First-principles data

the gas-phase ligand exchange Ni(dmap)2 + SiH(CH3)3 → NiH(dmap) + Si(CH3)3(OCH(CH2N(CH3)2)(CH3)), dmap: 1-dimethylamino-2-propoxide
functional: ωB97X-D3(BJ)
activation entropy at 298 K and 1 bar (from separated reactants, singlet path): -192.3 J/(mol K)
zero-point contribution to the activation enthalpy (from separated reactants, singlet path): 6.4 kJ/mol